Calculated properties

| compound | space group | system | theory | remark | result | experiment |
|---|---|---|---|---|---|---|
| GaAl₄AsSb₄ | R3m, No. 160 | - | r²SCAN | - | average volume per atom 28.1 Å³/atom | - |
| MgLa2TiO6 | C2/m | - | GGA-PBEsol | - | bulk modulus B 160 GPa | - |
| Sn₂Se₃S | C2, No. 5 | - | HSE | - | theoretical energy gap 2.34 eV | - |
| WRh | P4/nmm | - | LDA | - | average volume per atom 14.3 Å³/atom | - |
| MoRh5 | P-62m | on the lattice of MoPd5 | GGA-PBEsol | - | ρph(300 K) in the ab plane 25.13 μΩ·cm; ρc (phonon-limited, 300 K) 14.70 μΩ·cm; electron-phonon mass enhancement parameter λ 0.413; electron MFP at 300 K 4.551 nm | - |
| MnCoNiMg | F-43m | - | MS-PBEl | - | formation energy from the elements -0.06 eV atom⁻¹ | - |
| MgSiO₃ (magnesium metasilicate) | Ibam, No. 72 | - | r²SCAN | - | reciprocal of the direction-averaged inverse hole effective mass 2.144 m₀; max. Γ phonon freq. (computed cell) 1122 cm^-1 | - |
| Cs₂BaZn₂Se₃S | Cm, No. 8 | - | r2SCAN+rVV10 | - | average volume per atom 31.6 Å³/atom | - |
| rammelsbergite (nickel diarsenide) | - | - | HSE03 | - | theoretical energy gap 0.00 eV | band gap = 0.05 eV (β, rammelsbergite, marcasite type, ceramic, thermal gap, approximate, from data at 400-500 K, resistivity vs temperature) |
| Ge₄PbC₃ | P3m1, No. 156 | at the lattice parameters of Ge₄SnC₃ | OFR2 | - | theoretical energy gap 0.00 eV | - |
| Li3NbO4 | I4/mmm | at 1.5 GPa | GGA-PBEsol | without LO-TO splitting | highest phonon wavenumber at q = 0 (without LO–TO splitting) 687 cm^-1 | - |
| TaCoNiCu | Pmmm, No. 47 | - | HSE | doubtful: a missing or small moment may come from starting with too little spin, or none | average volume per atom 12.3 Å³/atom | - |